DFT results

When a $\mathrm{In_{Sc}}$ center (14-fold site) in orthorhombic Sc$_{3}$Se (Pnma) (sublattice concentration 1/24) is calculated with rev-vdW-DF2, the mean density of states in a window of roughly ±0.4 eV centred on E$_{F}$ is 1.036 states/eV per atom. When a neutral O vacancy in Ti6NO (P-31c) (64-atom cell) is calculated with LDA, the mean density of states in a window of roughly ±0.4 eV centred on E$_{F}$ is 0.780 states/eV per atom. We ran HISS on Zr substituting for Y (next to 1 Sc, 8 Y and 4 Zn) in Y2ScZn (P4mm) (1 in 16) and found that its mean density of states in a window of roughly ±0.4 eV centred on E$_{F}$ is 0.805 states/eV per atom. When Zn substituting for Al (site 4 of 4) in WMoPtAl9 (P312) (1 in 27) is calculated with BEEF-vdW, the mean density of states in a window of roughly ±0.4 eV centred on E$_{F}$ is 0.464 states/eV per atom.